DFT results

Task: estimate the rev-vdW-DF2 result for the band of the C-C stretch of CH bonded to two C and Hf (2 modes per cell) at the reacting site after the step Si-H* + HfCp(NMe2)3 → Si-Hf(C5H5)(NMe2)2* + HNMe2 on (2×1)-reconstructed Si(100) surface with each dimer atom capped by a single H (1.2 nm² supercell) (remark: the product may have lower forms).
Answer: intensity-weighted average harmonic wavenumber 1360 cm^-1

Task: estimate the DFT-r2SCAN result for interstitial C in monoclinic HfO2 (P21/c) (charge +2, C1 symmetry, local vibrational mode: the 2nd highest of 3, an asymmetric O-C-O stretch) (remark: its lab check passed, but had no case like this).
Answer: wave number within the harmonic approximation 1156 cm^-1, harmonic frequency with ¹³C substituted for ¹²C at the defect C atom 1125 cm^-1 and harmonic vibrational frequency with ¹⁸O substituted for ¹⁶O at an O site 1.33 Å from the defect C atom 1141 cm^-1

Task: estimate the DFT-PBEsol result for the band of the bend of OH bonded to Hf and Si (mixed with the Si-O stretch of O bonded to Hf and Si; 2 modes per cell) at the reacting site after the step O-HfCl3* + NH3 → O-HfCl2(NH2)* + HCl (earlier: HfCl4 binds at O-H and loses Cl as HCl) on SiO2(101) (α-cristobalite, 4.9 single silanols/nm²) (1.6 nm² supercell) (remark: such values missed their lab check in r2SCAN+rVV10; the product may have lower forms).
Answer: intensity-weighted average harmonic wavenumber 1007 cm^-1

Task: estimate the r²SCAN+rVV10 result for the band of the skeletal bend at N bonded to two C and Hf (mixed with the skeletal bend at Hf bonded to four N and Si; one mode per cell) at the reacting site after the step Hf(NEtMe)4 → Hf(NEtMe)3* + NEtMe* on clean (0001) surface of the β polymorph of Si3N4 (1.5 nm² supercell) (remark: such values missed their lab check in r2SCAN+rVV10; the product may have lower forms).
Answer: wave number (harmonic) 416 cm^-1 and harmonic freq. (deuterated, H → D) 376 cm^-1